Calculated properties

Ba3Be2Si2 (barium beryllium silicide) in No. 166 by rev-vdW-DF2 → volume 28.8 Å³/atom
NiFe2AsTe2 in No. 6 by r2SCAN meta-GGA → heat of formation -0.05 eV/atom
AlSnF7 (aluminum tin fluoride) in No. 74 by r2SCAN meta-GGA → heat of formation -3.15 eV/atom
MgTiSi2Te6 in R3 by G0W0 with spin-orbit coupling → calculated electronic band gap 1.12 eV
Ni2MoO6 in P-31m by r²SCAN+U → modulus of rigidity (G) 109 GPa, modulus of elasticity in tension 280 GPa
Nb3MoN5 (niobium molybdenum nitride) in No. 8 by r2SCAN meta-GGA → mass density 7.39 g/cm^3, decomposition energy ΔEd (compound minus competing phases) 68 meV per atom, cohesive energy per atom 6.45 eV/atom, total DOS at the Fermi energy 0.25 per eV per atom
Gd4Bi2O9 (gadolinium bismuth oxide) in No. 164 by r2SCAN meta-GGA → heat of formation -2.85 eV/atom
Y3Sc2Pt3 in P63/mcm by r2SCAN meta-GGA → heat of formation -1.10 eV/atom